| compound | case | method | remark | result |
|---|---|---|---|---|
| methylated a-SiO$_2$ representing SiOCH, with surface densities of 2.8 nm⁻² for Si-CH$_3$ and 1.4 nm⁻² for OH | SiHCl3 adsorbed, lateral cell area 1.45 nm², under 10 Pa of gas | transition-state theory on optB88-vdW//r2SCAN+rVV10 | not checked against measurements; one patch of a glass that a learned potential made; the slab may have a lower form | base-10 logarithm of the equilibrium fractional coverage of the intact adsorbate at 250 °C, without reactions -6.4 |
| gas-phase reaction Nb(CH3)3Cl2 → Nb(CH2)(CH3)Cl2 + CH4 | - | PBE0-D3(BJ) | not checked against measurements | enthalpy change for the reaction at 298 K 40.8 kJ/mol; entropy of reaction at 298 K and 1 bar 156 J/(mol K) |